Compound, Case, Method, Remark, Result
parallel bilayer of ZrS2 on GaSe midway between AbbA BcA and AbbA CaB stacking, "stacking listed bottom to top, anions in uppercase, layers strained to a common in-plane lattice constant", HSE06-D3(BJ) on r²SCAN+rVV10 geometries, "not checked against measurements; sensitive to the layer spacing, which this method didn't relax", ΔE_stack (reference: AbbA BcA) 27.22 meV per unit cell
gas-phase reaction e + VO(NH₂)₂ → NH₂⁺ + VO(NH₂) + 2e, -, ωB97M-V//ωB97X-D3(BJ), "not checked against measurements; unsure, as CCSD(T) disagrees", reaction threshold energy from thermochemistry at 0 K 15.06 eV
a-AlN, "reaction Al-N + HCl → Al-Cl + H-N of one molecule with one Al-N bond, at one 1.92 Å bond picked as typical, with the attacked Al bonded to 4 N, and the leaving N to 4 Al at angles of 102°, 106° and 124° to the bond, in the product", r²SCAN+rVV10, a learned potential made the glass; other bonds change too; the molecule falls apart with no barrier, net charge on the attacked Al by Bader partitioning 2.39 e; Bader charge on the leaving N atom -1.98 e; partial charge (Bader) on the molecule's Cl -0.97 e; AIM charge on the hydrogen atom being transferred 0.34 e
Al-doped rutile TiO₂ with 2 Al replacing Ti and 1 O vacancy per 8 formula units, "lowest arrangement found, (101) film strained 50% of the way to the lattice of IrO2, space group P1, the ideal rutile cell's axes, single domain at 0 K and fixed strain", PBEsol, the same calculation in r2SCAN+rVV10 missed its lab check; undoped rutile TiO2 comes out much too soft, average static permittivity ⟨ε_s⟩ 45.9; static dielectric constant ε_s normal to the film plane 67.7; zero-frequency relative permittivity along a 30.0; ε_b(0) 29.1; static permittivity ε_c 78.5
"amorphous Si₃N₄, surface groups: 4.3 NH₂/nm² + 4.3 NH/nm²", "bis(ethylcyclopentadienyl)ruthenium adsorbed on a full inhibitor layer of methanesulfonic acid (bound by MeSO3H + NH2* → CH3SO3* + NH3; 3.4 per nm²), less one molecule per cell,, cell footprint 1.16 nm², gas pressure set to 10 Pa", transition-state theory on rev-vdW-DF2//r²SCAN+rVV10, not checked against measurements; one patch of a glass that a learned potential made; the slab has a lower form; with estimated vibrations, "log10 of the equilibrium fractional coverage of the molecular (non-dissociated) precursor state at 250 °C, ignoring its reactions -7.6"
"SiH₂F-SiH₃ + HO₂⁻ reaction in water (Si–Si bond oxidation, silicon cluster model)", "explicit solvation by 3 extra waters, 1 molar etchant, oxidation in more than one elementary step", r²SCAN-D4/SMD//B3LYP-D4, "this method missed its lab check; no saddle was found, so a constrained structure stands in for it; in ωB97M-V/SMD it lies below a neighboring minimum, so is no barrier from that side", "ΔG‡(TS1) vs. separated reactants (Si–O formation, 25 °C) 14.4 kJ/mol"
unsupported (110) nanosheet comprising 8 cationic layers of orthorhombic Pca21-Hf₀.₅Zr₀.₅O₂, "unpassivated surfaces, -1.5% equibiaxial strain, polar direction c, Hf and Zr ordered in alternate layers", r²SCAN+rVV10, not checked against measurements; the k-mesh can miss a band edge, IP (average of both sides) 5.67 eV; E_ea averaged over the two sides 1.75 eV; computed energy band gap (counting any surface states) 3.92 eV
[Cr(C₃H₄N₂)(OH)(H₂O)₄]²⁺ complex in water, "octahedral, quartet, ligand bound by 1 ring N, protonated at ring N; ligand, in any protonation state: pyrazole", B3LYP-D4/C-PCM with no outer waters, -, highest harmonic frequency 3811 1/cm